[DFT-PBEsol] orthorhombic NbTi₂CN₂ (space group Imm2, No. 44), substitutional P impurity at the N site (site 2 of 2), 10% P substitution: near-Fermi-level density of states (DOS, window half-width ≈ 0.4 eV) = 0.398 states/eV per atom
[DFT-PBEsol] Mg2SnCdSe4 (space group P4/mmm), In substituting for Cd, 1 in 4: near-Fermi-level density of states (DOS, window half-width ≈ 0.4 eV) = 0.114 states/eV per atom
[AM05] tetragonal NiCoFe₂ (space group P4/mmm, No. 123), substitutional Mn impurity at the Fe site (next to 8 Co and 4 Fe), 16.7% Mn substitution: near-Fermi-level density of states (DOS, window half-width ≈ 0.4 eV) = 1.190 states/eV per atom, degree of spin polarisation around E_F = -1.61 %, net magnetic moment of the simulation cell (spin only) = 15.52 μB, maximum local spin moment = 2.535 μB
[DFT (LDA)] rhombohedral Mg₅Ge (space group R32, No. 155) (remark: doubtful): near-Fermi-level density of states (DOS, window half-width ≈ 0.4 eV) = 0.432 states/eV per atom